First-principles data

[r2SCAN on HSE06 geometries] wurtzite AlN [P63mc], Ga on Al's site next to Zn on Al's site, charge +1, spin 1, about Cs symmetry, nucleus: N with 2 Al at 1.90 Å, 1 Ga at 1.98 Å and 1 Zn at 2.11 Å, 3.25 Å from the atom with the most spin (remark: in a test radical the isotropic part was over 25% off the all-electron value): ¹⁴N Fermi contact hyperfine constant = 14.8 MHz, ¹⁴N anisotropic hyperfine constant b (A∥ = a + 2b) = 11.2 MHz
[hybrid DFT (HSE06)] h-boron nitride [P6_3/mmc], nitrogen on the boron site (NB), at the measured lattice, charge +1, spin 1/2, about D3h symmetry, nucleus: N with 1 N at 1.38 Å and 2 B at 1.48 Å, 1.38 Å from the atom with the most spin, mean of 3 alike: ¹⁴N Fermi contact hyperfine constant = 1.43 MHz, ¹⁴N anisotropic hyperfine constant b (A∥ = a + 2b) = 6.89 MHz, ¹⁴N quadrupole coupling constant e²qQ/h = 5.52 MHz, ηQ = 0.25, net spin within the atom's Voronoi cell = 0.110 electrons, Ns↑ − Ns↓ in the atom's PAW sphere = 0.002 electrons
[PBEsol on HSE06 geometries] GaN (gallium mononitride), manganese substitutional on gallium complexed with a silicon substitutional on gallium (MnGa–SiGa), charge 0, spin 5/2, about Cs symmetry, nucleus: N with 3 Ga at 1.90 to 1.91 Å and 1 Mn at 2.07 Å, 2.07 Å from the atom with the most spin, mean of 2 alike: ¹⁴N Fermi contact hyperfine constant = 1.24 MHz, ¹⁴N anisotropic hyperfine constant b (A∥ = a + 2b) = 0.42 MHz, ¹⁴N quadrupole coupling constant e²qQ/h = -1.34 MHz, net spin within the atom's Voronoi cell = 0.095 electrons
[hybrid DFT (HSE06)] bixbyite diindium trioxide, nitrogen substitutional on oxygen complexed with a tin substitutional on indium (NO–SnIn), charge +1, spin 1/2, on the In site with 6 O at a mean 2.18 Å, about C1 symmetry, nucleus: N with 1 Sn at 2.12 Å and 3 In at 2.17 to 2.51 Å, part of the defect and with the most spin: ¹⁴N Fermi contact hyperfine constant = 24.4 MHz, ¹⁴N anisotropic hyperfine constant b (A∥ = a + 2b) = 36.8 MHz, ¹⁴N quadrupole coupling constant e²qQ/h = 5.02 MHz, ηQ = 0.26, net spin within the atom's Voronoi cell = 0.833 electrons, Ns↑ − Ns↓ in the atom's PAW sphere = 0.019 electrons
[r2SCAN on HSE06 geometries] β-trisilicon tetranitride [P6_3/m], palladium substitutional on silicon (PdSi), charge 0, spin 1, about C1 symmetry, nucleus: N with 2 Si at 1.68 to 1.69 Å and 1 Pd at 2.05 Å, 2.05 Å from the atom with the most spin (remark: the ground state is unsure; in a test radical the isotropic part was over 25% off the all-electron value): ¹⁴N Fermi contact hyperfine constant = 23.4 MHz, ¹⁴N anisotropic hyperfine constant b (A∥ = a + 2b) = 6.46 MHz
[PBEsol on HSE06 geometries] monoclinic zirconium(IV) oxide [P2_1/c], nitrogen substitutional on oxygen complexed with a tantalum substitutional on zirconium (NO–TaZr), charge -1, spin 1/2, on the O site with 4 Zr at a mean 2.21 Å, about C1 symmetry, nucleus: N with 1 Ta at 2.11 Å and 3 Zr at 2.12 to 2.19 Å, part of the defect, 2.11 Å from the atom with the most spin: ¹⁴N Fermi contact hyperfine constant = -2.66 MHz, ¹⁴N anisotropic hyperfine constant b (A∥ = a + 2b) = 1.01 MHz, ¹⁴N quadrupole coupling constant e²qQ/h = 0.64 MHz, net spin within the atom's Voronoi cell = 0.033 electrons
[PBEsol on HSE06 geometries] sinoite (disilicon dinitride oxide), bismuth substitutional on silicon (BiSi), charge -2, spin 1/2, about C1 symmetry, nucleus: N with 2 Si at 1.64 Å, 2.65 Å from the atom with the most spin (remark: this charge is never the stable one): ¹⁴N Fermi contact hyperfine constant = 31.4 MHz, ¹⁴N anisotropic hyperfine constant b (A∥ = a + 2b) = 5.34 MHz, net spin within the atom's Voronoi cell = 0.120 electrons